Fe2Ni5 (R-3m, no. 166), (11-20) surface plane, thickness t = 3.7 Å; PBEsol; net magnetic moment μ 1.33 μ_B/atom
Ca4Te3Se (Pm-3m), neutral Te-on-Se antisite, 32-atom cell, from the pure elements; vdW-DF3-opt2 (remark: doubtful: it includes the strain energy of another functional's geometry); formation enthalpy 0.41 eV
TaRu2Ge (I4/mmm, no. 139), (100) surface plane, thickness t = 10.3 Å; r2SCAN+SOC; DOS near EF (about ±0.2 eV) 0.686 states/eV per atom
La2Ni3Si2 (C2/m, no. 12); r²SCAN; shortest interatomic distance 2.287 Å
Cd3MgS4 (Cm); BLYP; electron effective mass m* 0.17 m_0
TiCo2NiSi2 (Pmn21), (100) surface, 5.4 Å film; HISS (remark: doubtful: it includes the strain energy of another functional's geometry); surface formation energy 2.54 J/m²
Sr2GeO4 (P2_1/m, no. 11), (100) surface plane, thickness t = 10.8 Å; r²SCAN; electron affinity (EA) 2.07 eV
Hf3MnN (Cmcm), (110) surface, 9.3 Å film; PBEsol+DMFT; max. long-lived d moment (PM state) 3.551 μ_B; max. instantaneous d moment 3.677 μ_B
As2S5 (C2/c, no. 15), point defect I_S (site 2 of 3), 1-in-20 replacement; SevenNet-l3i5+D3(BJ) (machine-learned potential); ΔE_sub 0.03 eV
Rh2MoO6 (P4_2/mnm, no. 136), (001) surface plane, thickness t = 9.0 Å; HSE06 (remark: doubtful: it includes the strain energy of another functional's geometry); surface formation energy 1.52 J/m²
KNbO3 (Amm2), Ba substituting for K, 1 in 6; LDA (remark: doubtful: it includes the strain energy of another functional's geometry); ΔE_sub -2.91 eV
Ag4Cu3 (C2/m, no. 12), (001) surface plane, thickness t = 22.6 Å; r²SCAN; surface formation energy 1.06 J/m²
InTe (R-3m, no. 166), sheet, N = 3 layers; HSEsol; ionization potential 5.33 eV
AgGaGeSe4 (I-4, no. 82), neutral point defect Va_Ag, 56 atoms per supercell, pure elements as reference; PBEsol; formation enthalpy 1.08 eV
Cd2ZnSe3 (P31m), As substituting for Se (next to 3 Cd and 1 Zn), 1 in 18; r²SCAN; cell spin magnetic moment 1 μ_B; highest spin moment of any atom 0.250 μ_B
UCoGe (Pnma, no. 62), (010) surface plane, thickness t = 4.3 Å; PBEsol; DOS near EF (about ±0.2 eV) 1.448 states/eV per atom; spin polarization P close to the Fermi level 25.99 %; highest spin moment of any atom 0.496 μ_B
Hf2ZrIn3 (Cmmm, no. 65); r²SCAN; a-axis lattice constant 4.404 Å; lattice constant b 13.22 Å; unit-cell edge length c 4.441 Å; D_calc 10.18 g/cm3; average nearest-neighbor distance ⟨dNN⟩ 3.107 Å; shortest interatomic distance 3.091 Å
KNaZnSe2 (C2/c, no. 15); LDA; hole effective mass (harmonic mean over directions) 0.726 m_0
Y6P3TeSe2 (P-1), S substituting for Se, 1 in 6; r²SCAN; a-axis lattice constant 4.054 Å; lattice constant b 8.249 Å; unit-cell edge length c 9.187 Å; mean dopant–neighbour distance over the 6 closest atoms 2.931 Å; ΔV/V (per-atom volumes) -0.589 %
VW4CN4 (P3m1, no. 156); r2SCAN+SOC; DOS near EF (about ±0.4 eV) 0.397 states/eV per atom
chalcopyrite ZnSiAs2, point defect Au_Zn, 1-in-16 replacement; SOGGA; computed widest band gap in the vicinity of the Fermi level 0.787 eV; computed HOMO-LUMO gap 0.000 eV; vs expt.: undoped ZnSiAs2 (chalcopyrite, I-42d): band gap 1.7 eV (300 K, direct)
Ta3Cu (Pm-3n, no. 223); HSE06; DOS near EF (about ±0.4 eV) 0.979 states/eV per atom
ZrRh3Ge2 (P6_3/mmc, no. 194), (10-10) surface plane, thickness t = 7.3 Å; vdW-DF3-opt1; workfunction 4.87 eV
Ga5Al7 (C2/m, no. 12), (100) surface plane, thickness t = 6.6 Å; r2SCAN+D4+SOC (remark: doubtful: it includes the strain energy of another functional's geometry); surface formation energy 0.85 J/m²
SrFeRhAs2 (I-4m2, no. 119), (100) surface plane, thickness t = 7.9 Å; HSE06; net magnetic moment μ 0.47 μ_B/atom
At2Br (C2, no. 5); rVV10 (remark: doubtful); hole effective mass (harmonic mean over directions) 1.309 m_0
In7Sn2 (P-31m, no. 162); LDA; DOS near EF (about ±0.4 eV) 0.494 states/eV per atom
U2PtC2 (I4/mmm, no. 139), point defect La_U, 1-in-10 replacement; r²SCAN; DOS near EF (about ±0.4 eV) 0.960 states/eV per atom; spin polarization P close to the Fermi level 60.30 %; cell spin magnetic moment 13.08 μ_B; highest spin moment of any atom 1.592 μ_B
La2PtNi4Sb3 (C222, no. 21); optB88-vdW; DOS near EF (about ±0.4 eV) 0.749 states/eV per atom
K2TlCl3 (Immm); N12-SX; computed bandgap 4.97 eV
Ta5Nb4Pt, (110) film, roughly 9 Å in thickness, a {110} face of the cubic parent, outermost niobium substituted with vanadium; HSE06; DOS near EF (about ±0.2 eV) 0.809 states/eV per atom
HfTi2C (Cmmm, no. 65), (100) surface plane, thickness t = 4.6 Å; HSE06; workfunction 3.92 eV